{"compound": "wurtzite cadmium sulphide", "system": "point defect Te_S", "method": "r2SCAN+rVV10", "tellurium Bader net charge at a total defect charge of 0 [e]": -0.62}
{"compound": "boron carbide (B₄C)", "space_group": "No. 8", "system": "point defect Te_C, site 2a, first coordination shell 6 × B, average site–B distance 1.74 Å", "method": "r2SCAN meta-GGA", "tellurium Bader net charge at a total defect charge of +2 [e]": -0.15, "tellurium Bader net charge at a total defect charge of 0 [e]": 0.00, "tellurium Bader net charge at a total defect charge of -2 [e]": 0.31}